With PET-MAD-S 1.6 (machine-learned potential), we obtain for the (010) surface of Sc5InN6 [Cmmm] (6.8 Å film) a γ_surf of 1.43 J/m2.